cubic Cu [Fm3̄m], Ru_Cu-B_i pair, 108-site cell, d_pair = 4.09 Å, 1 host neighbor in common, CN(B–Cu) = 6
functional: r2SCAN meta-GGA
nearest B–Cu separation: 1.92 Å

B interstitial at the (101)[010] symmetric tilt GB of θ-CuAl₂, solute coverage 4.34 atoms/nm²
functional: r2SCAN meta-GGA
remark: a lower structure of the clean boundary exists; the solute changed the boundary's structure
shortest B-Cu contact: 2.16 Å
shortest B-Al contact: 2.17 Å
net atomic charge of the B solute from Bader analysis: -2.45 e
Δδ_n (normal expansion, relative to clean GB): 0.18 Å